Calculated properties

According to r²SCAN+rVV10, Cd1 Cl2 (P-3m1, no. 164) has a distance to the convex hull of 0.0 meV/atom, a cohesive energy of the solid of 2.75 eV per atom and a theoretical density of 4.11 g/cm3. In the lab, Cd1 Cl2 (R-3m) shows a cohesive energy of 2.57 eV per atom (heats of formation) and a density of 4.047 g/cm³ (298 K, specific gravity).